Computed values

CaLi (Pm-3m) by DFT (r2SCAN) -> V/N 32.1 Å³/atom
sodium telluride (#225) by DFT-PBE -> me* 0.22 mₑ
rock-salt scandium antimonide (#225) by MACE-MPA-0 (machine-learned potential) (remark: without LO-TO splitting) -> top zone-centre optical mode 196 cm⁻¹
NbRu2Ir (#123) by DFT-PBEsol -> bulk modulus B0 314 GPa